the reaction CHOH* → COH* + H* on Si-terminated hexagonal MoSi2(10-11) / harmonic transition-state theory on optB88-vdW//rev-vdW-DF2 (remark: the same calculation in rev-vdW-DF2 missed its lab check on barriers; the barrier may be too low, as DFT didn't follow the whole path) / log10 of the forward rate constant in s⁻¹ (200 °C): 6.0 / log10 of the forward rate constant in s⁻¹ (300 °C): 7.3 / log10 of the forward rate constant in s⁻¹ (400 °C): 8.2 / log10 of the backward rate constant in s⁻¹ (300 °C, per site at unit coverages): 7.2